DFT results

ordered Zr0.5Ti1.5BS [No. 156] was studied in r²SCAN, where its near-Fermi-level density of states (DOS, window half-width ≈ 0.2 eV) equals 0.479 states/eV per atom. Within GGA-PBEsol, InB3As2SbP [No. 6] is found to have a near-Fermi-level density of states (DOS, window half-width ≈ 0.2 eV) of 0.238 states/eV per atom. Within GGA-PBEsol, 2H-Si0.5Ge0.5 (+1.2% shear strain between [11-20] and [0001]) is found to have an elastic strain energy of 0.428 meV/atom and a σ_shear of 0.537 GPa. Within vdW-DF, zincblende magnesium selenide (+1.5% biaxial strain in the (001) plane) is found to have a cell volume per atom of 28.5 A^3/atom. PdMgSn intermetallic [No. 216] was studied in HSE, where its elastic constant C44 equals 28.25 GPa, its isotropic Poisson ratio (VRH) equals 0.348, its longitudinal sound velocity vl (polycrystalline) equals 4.292 km/s, its transverse sound velocity vt of the polycrystalline aggregate equals 2.073 km/s and its Debye temperature derived from elastic moduli equals 252.0 K. Within DFT-LDA, IrRuGeSi [No. 65] is found to have a theoretical energy gap of 0.00 eV. Within SG4, Al5Ga intermetallic [No. 65] is found to have a cell volume per atom of 16.3 A^3/atom. TaNbCu3Ru3 intermetallic [No. 99] was studied in PET-OMAD-S (machine-learned potential), where its elastic constant C44 equals 113.1 GPa, its isotropic Poisson ratio (VRH) equals 0.333, its longitudinal sound velocity vl (polycrystalline) equals 5.141 km/s, its transverse sound velocity vt of the polycrystalline aggregate equals 2.575 km/s and its Debye temperature derived from elastic moduli equals 359.3 K. TeSe2 [C2/m] (-1% uniaxial strain along [001]) was studied in DFT-LDA, where its theoretical energy gap equals 0.19 eV. Within HSE, L10 CuAu [No. 123] (-1% uniaxial strain along [100]) is found to have a theoretical energy gap of 0.00 eV. Experiment gives NiS (α) a formation enthalpy of -82 kJ/mol. nickel(II) sulfide [No. 225] was studied in BLYP, where its E_f equals -0.16 eV atom⁻¹. Within GGA-PBEsol, MnFe2Si3 [Cmmm] is found to have an E_f of -0.39 eV atom⁻¹.